First-principles data

AgF (space group Fm-3m), with the lattice vectors of NaF by BLYP -> mean Fermi speed 2.196 10⁵ m/s, c11 228.4 GPa, c12 118.5 GPa, c44 -13.78 GPa
RbCaInP2 (space group P-4m2), (001)-plane biaxial strain: -2.4% by PBEsol+D3(BJ) -> theoretical minimum direct band gap 1.224 eV
Ruddlesden–Popper Sr2FeO3F, AFM, alternating (001) planes by r²SCAN (remark: doubtful: it includes the strain energy of another functional's geometry) -> energy relative to the ferromagnetically initialized state -3.15 meV per Fe atom
MoGe (space group P2_13), with the lattice vectors of RuGe by PBEsol -> DOS near E_F (about ±0.2 eV) 0.669 states/eV per atom
B2 AlNi (space group Pm-3m), with the lattice vectors of AlCu by PBEsol -> average nearest-neighbor distance 2.555 angstrom, mean distance between the nickel site and the 8 closest atoms 2.555 angstrom
LiCuAl2 (space group Fm-3m) by r²SCAN -> minimum optical phonon frequency ω_min at the Γ point (imaginary modes negative) 192.1 cm-1
Na3Ag2 (space group P4/mmm), at 4 GPa by PBEsol -> cell volume per atom 20.5 Å^3/atom
tau-MnAl (space group P4/mmm) by PBE -> magnetic moment 1.17 μ_B/atom
Ga7AlN8 (space group Cm), -0.5% strain applied along the [010] axis by LDA -> average electron effective mass 0.18 m0
YSc2AlN4 (space group I4/mmm) by PET-OMAD-S (machine-learned potential) -> E_form -1.69 eV atom⁻¹
Li2BiSbS4 (space group Pmma), under 0.5 GPa by PBEsol -> cell volume per atom 20.6 Å^3/atom
Sr2ScBiO6 (space group P4/mmm), with the lattice vectors of Sr2ScNbO6 by HSE06 (remark: doubtful: the step to a band edge, which was taken from another method's bands, may not hold here) -> theoretical E_g 0.90 eV